{"formula": "Ba1 La1 O6 Sc2", "sg": "Fm-3m, no. 225", "xc": "HSE06 hybrid DFT", "remark": "without LO-TO splitting", "highest zone-center phonon frequency [cm-1]": 763}
{"formula": "Ni1 Ru1 Sr1", "sg": "Imma, no. 74", "xc": "SevenNet-0 (machine-learned potential)", "formation energy [eV/atom]": 0.1}
{"formula": "In4 N2 P1 Sb1", "sg": "P3m1, no. 156", "case": "(0001) biaxial strain, ε = -1%", "xc": "r2SCAN meta-GGA", "remark": "doubtful: the k-mesh, or the interpolation on it, may be too coarse", "lattice constant c [Å]": 13.37, "longest distance from In to its first shell of neighbours [Å]": 2.726}
{"formula": "Ag1 Ba1 Cu1 S4 V1", "sg": "C2, no. 5", "xc": "HSE12", "largest spin moment on one atom [μB]": 1.013}
{"formula": "Ag1 Ti1 Zr2", "sg": "P4/mmm, no. 123", "case": "cell parameters taken from Zr2TiCu", "xc": "HSE06 hybrid DFT", "remark": "doubtful", "mean Fermi velocity [10⁵ m/s]": 3.340}
{"formula": "Al1 Ga2 Ir3", "sg": "P4/mmm, no. 123", "case": "(001) biaxial strain, ε = +1.5%", "xc": "TM", "remark": "doubtful: the average over energy may be far from the value at the Fermi level itself, and can even change the other way", "density of states within about 0.2 eV of the Fermi level [states/eV per atom]": 0.485}
{"formula": "AgAu3C4N4S4", "sg": "Pm", "xc": "DFT (PBEsol)", "highest zone-centre vibration of the computed cell [cm⁻¹]": 2152}
{"formula": "Hg3 S4 Zn1", "sg": "I-42m, no. 121", "xc": "PET-MAD-S 1.6 (machine-learned potential)", "formation energy [eV/atom]": -0.4}
{"formula": "Ag1 Au1 In1", "sg": "F-43m, no. 216", "xc": "DFT (PBEsol)", "density of states within about 0.2 eV of the Fermi level [states/eV per atom]": 0.390, "mean Fermi velocity [10⁵ m/s]": 11.26, "shear modulus (Hill average) [GPa]": 1.72, "Young's modulus (Hill average) [GPa]": 5.14, "elastic constant C11 [GPa]": 90.51, "elastic constant C12 [GPa]": 87.49}
{"formula": "Al1 In1 Mn1", "sg": "Imma, no. 74", "xc": "PBEsol+DMFT", "remark": "not the ground state", "largest lasting moment of a d shell in the paramagnet [μB]": 2.290, "largest instantaneous moment of a d shell [μB]": 2.838}
{"formula": "O8 Ti1 W2", "sg": "P-3m1, no. 164", "case": "cell parameters taken from HfW2O8", "xc": "rVV10", "remark": "doubtful: it relaxed to a cell whose proportions differ from the given one's by over 8%; without LO-TO splitting", "highest zone-center phonon frequency [cm-1]": 960}
{"formula": "Ga1 N7 Sc6", "sg": "R-3, no. 148", "xc": "DFT (PBEsol)", "formation energy [eV/atom]": -1.8}
{"formula": "Ge1 Mg1 Te2", "sg": "R-3m, no. 166", "xc": "DFT (PBEsol)", "formation energy [eV/atom]": -0.4}
{"formula": "Ag2 Cu1 Sb1 Se4", "sg": "I-42m, no. 121", "xc": "DFT (PBEsol)", "lowest optical phonon at the zone centre (negative if imaginary) [cm⁻¹]": 39.53, "mean lattice thermal conductivity at 300 K [W/(m K)]": 1.234, "lattice thermal conductivity across the c axis at 300 K [W/(m K)]": 1.259, "lattice thermal conductivity along the c axis at 300 K [W/(m K)]": 1.185, "mean lattice thermal conductivity at 300 K with a single isotope of each element [W/(m K)]": 1.238}
{"formula": "rutile SnO2", "sg": "P4_2/mnm, no. 136", "case": "uniaxially strained by +2.4% along [100]", "xc": "PET-OMat-S+D3(BJ) (machine-learned potential)", "energy relative to the unstrained cell [meV/atom]": 2.226, "uniaxial stress, positive in tension [GPa]": 2.748}
{"formula": "Hg4 Se2 Te3 Zn1", "sg": "R3m, no. 160", "case": "(11-20) biaxial strain, ε = -3%", "xc": "PET-OMat-S+D3(BJ) (machine-learned potential)", "energy relative to the unstrained cell [meV/atom]": 11.62, "mean in-plane stress, positive in tension [GPa]": -1.862}
{"formula": "Cu3Zn5", "sg": "Cmmm", "case": "on the lattice of Pt3Zn5", "xc": "DFT-LDA", "density of states within about 0.2 eV of the Fermi level [states/eV per atom]": 0.256}
{"formula": "N1 Sc6 Sn2", "sg": "Fm-3m, no. 225", "xc": "r2SCAN meta-GGA", "volume [Å³/atom]": 20}
{"formula": "LiTiRhGe", "sg": "F-43m", "xc": "DFT (PBEsol)", "Poisson's ratio (Hill average)": 0.287, "longitudinal speed of sound in a polycrystal [km/s]": 6.024, "transverse speed of sound in a polycrystal [km/s]": 3.293, "elastic Debye temperature [K]": 460.5}
{"formula": "Al5 Ni4 Ru1", "sg": "P4/mmm, no. 123", "xc": "r2SCAN+rVV10", "density of states within about 0.2 eV of the Fermi level [states/eV per atom]": 0.460}
{"formula": "HgMg4STe4", "sg": "R3m", "xc": "DFT (PBEsol)", "elastic constant C13 [GPa]": 27.32, "elastic constant C33 [GPa]": 64.81, "elastic constant C44 [GPa]": 10.71, "Poisson's ratio (Hill average)": 0.356, "longitudinal speed of sound in a polycrystal [km/s]": 3.554, "transverse speed of sound in a polycrystal [km/s]": 1.681}
{"formula": "Ag5 Ca1 Si1", "sg": "P4/mmm, no. 123", "xc": "HSE12s", "calculated band gap [eV]": 0.0}
{"formula": "Nb3 Ta2 Ti1", "sg": "P4/mmm, no. 123", "case": "uniaxially strained by -3% along [110]", "xc": "WC", "calculated band gap [eV]": 0.0}
{"formula": "As1 Ba4 Bi1 O8", "sg": "Cmmm, no. 65", "case": "uniaxially strained by +0.75% along [100]", "xc": "HSE06 hybrid DFT", "volume [Å³/atom]": 17}
{"formula": "Hf3 Pt1 Se8", "sg": "P-3m1, no. 164", "xc": "r2SCAN+D3(BJ)", "formation energy [eV/atom]": -1.3}
{"formula": "Ag2SrO2", "sg": "C2/c", "xc": "DFT (PBEsol)", "remark": "doubtful", "volume [Å³/atom]": 17}
{"formula": "NbWSi2C4", "sg": "P3m1", "xc": "r2SCAN meta-GGA", "remark": "without LO-TO splitting", "highest zone-center phonon frequency [cm-1]": 819}
{"formula": "Cu3 Rh2", "sg": "I4/mmm, no. 139", "xc": "HISS", "calculated band gap [eV]": 0.0}
{"formula": "Au3 Bi2 Cs1 K1 Na1", "sg": "R3m, no. 160", "xc": "PET-OMAD-S (machine-learned potential)", "formation energy [eV/atom]": -0.3}
{"formula": "As2 Cd2 Cs1 K1", "sg": "P-3m1, no. 164", "xc": "PET-OMat-S+D3(BJ) (machine-learned potential)", "formation energy [eV/atom]": -0.4}
{"formula": "Ge2 Si2 Ti1 Zr1", "sg": "F222, no. 22", "xc": "DFT (PBEsol)", "volume [Å³/atom]": 16}
{"formula": "FeCu3", "sg": "P4/mmm", "xc": "vdW-DF-cx", "remark": "doubtful: it includes the strain energy of another functional's geometry", "formation energy [eV/atom]": 0.2}